Hg5Se4Te (space group P3m1, No. 156) (-1% uniaxial strain along [0001]) was studied in DFT-r2SCAN, where its unit-cell parameter a equals 4.448 Å, its lattice constant c equals 35.92 Å, its theoretical density equals 7.804 g/cm3, its mean nearest-neighbor separation equals 2.693 Å, its shortest Te–neighbor distance in the first coordination shell equals 2.791 Å and its distance from tellurium to the furthest atom in its first coordination sphere equals 2.850 Å.